Computed values

Cu2InAlO4 [C2/m], (010) surface, 7.6 Å film; vdW-DF-C09; EA 4.47 eV
PtSrGe3(100) surface [#107], 6.7-Å-thick slab; GGA-PBEsol; surface energy σ 0.88 J/m²